First-principles data

* Ag₂SiS₃ [Cmc2₁, orthorhombic], (100) slab, 5.7 Å slab: HSE12s (remark: doubtful: it includes the strain energy of another functional's geometry) surface energy 0.16 J/m^2
* ScAg₂Zn [P4mm, tetragonal], (110) slab, 4.7 Å slab: HSE06 (remark: doubtful: it includes the strain energy of another functional's geometry) surface energy 0.98 J/m^2
* WRuNi₂ [I4/mmm, tetragonal], (100) slab, 5.4 Å slab: WC (remark: doubtful: it includes the strain energy of another functional's geometry) surface energy 3.43 J/m^2
* GeSiC2 [Ama2], (100) surface, 7.9 Å film: HSE06 (remark: doubtful: it includes the strain energy of another functional's geometry) surface energy 0.12 J/m^2
* CdGeTeO₆ [P312, trigonal], (112̄0) slab, 5.1 Å slab: r²SCAN+rVV10 surface energy 1.54 J/m^2
* Zr₂TaFe [P4mm, tetragonal], (110) slab, 4.4 Å slab: LDA (remark: doubtful: it includes the strain energy of another functional's geometry) surface energy 2.14 J/m^2
* ScZrTe [P4/nmm, tetragonal], (101) slab, 10.9 Å slab: mBEEF (remark: doubtful: it includes the strain energy of another functional's geometry) surface energy 1.44 J/m^2
* Ta₂PtPd₄ [C2/m, monoclinic], (100) slab, 13.3 Å slab: PET-OMAD-S (machine-learned potential) surface energy 2.25 J/m^2
* B₂CS [I4̄2d, tetragonal], (110) slab, 8.8 Å slab: r²SCAN surface energy 1.67 J/m^2
* Co₃Ni [Pmmn, orthorhombic], (100) slab, 4.0 Å slab: MACE-MPA-0 (machine-learned potential) surface energy 2.12 J/m^2
* LaGa₆ [P4/nbm, tetragonal], (101) slab, 7.1 Å slab: PBEsol surface energy 1.05 J/m^2
* RhPt₂Bi₄ [C2/m, monoclinic], (001) slab, 6.1 Å slab: HSE06 (remark: doubtful: it includes the strain energy of another functional's geometry) surface energy 0.91 J/m^2
* Zr₃Cr₂N₅ [C2/m, monoclinic], (100) slab, 13.1 Å slab: HSE06 (remark: doubtful: it includes the strain energy of another functional's geometry) surface energy 1.75 J/m^2
* FeRh₂Co [I4̄m2, tetragonal], (100) slab, 5.5 Å slab: r²SCAN (remark: doubtful: it includes the strain energy of another functional's geometry) surface energy 2.27 J/m^2
* PuPt₂Si₂ [P4/nmm, tetragonal], (100) slab, 8.4 Å slab: SOGGA (remark: not the ground state; doubtful: it includes the strain energy of another functional's geometry) surface energy 1.65 J/m^2
* TaNb2Si2 [P4/mbm], (100) surface, 13.4 Å film: r²SCAN surface energy 2.58 J/m^2